## hafnium titanium niobium nitride (HfTiNbN$_{3}$) in I4mm, No. 107
r2SCAN results
remark: without LO-TO splitting
ω$_{max}$(Γ): 653 cm⁻¹